DFT results

GGA-PBEsol predicts that a Fe_Ru center in RuAl (Pm-3m) has a local magnetic moment of the Fe defect atom along the cell's of 2.26 μB.